## HI* dissociation step to H* + I* on Al3Sc(111), Al/Sc termination, 6.0 I per nm² precoverage, lateral cell area: 1.16 nm²
rev-vdW-DF2 results
breaking I-H bond distance at the TS: 1.99 Å
magnitude of the imaginary vibrational wavenumber at the saddle point, slab kept rigid: 545 cm^-1
q_Bader(ads) at the TS: -0.65 e
ΔE_ZPE‡ for the forward reaction: -0.09 eV